{"formula": "monoclinic HgZnS2", "sg": "Cm", "case": "absolute temperature 300 K", "xc": "r2SCAN meta-GGA", "100 × F_cubic/F_harmonic at classical thermal displacements": 24, "four-phonon share of heat-carrying phonon scattering in per cent": 27, "percentage contribution of tunneling to thermal conductivity": 9}